Calculated properties

When RbOH [Cmc21] is calculated with r2SCAN, the largest shear thickness coupling k2 is 1.6 %, the largest clamped film e31f is 0.26 C/m² and the largest harvesting figure is 0.87 GPa.